HSE06 predicts that a neutral Cu-on-Al antisite in Cu4Al3 [R-3] (28-atom cell, Al-rich) (remark: doubtful: it includes the strain energy of another functional's geometry) has a formation enthalpy of 0.12 eV.
r2SCAN+SOC gives neutral antisite In on the Zr sublattice (In_Zr) in ZrIn6 [Fm-3m, no. 225] (in the indium-rich limit, using a cell of 28 atoms) (remark: doubtful: it includes the strain energy of another functional's geometry) a formation enthalpy of 1.05 eV.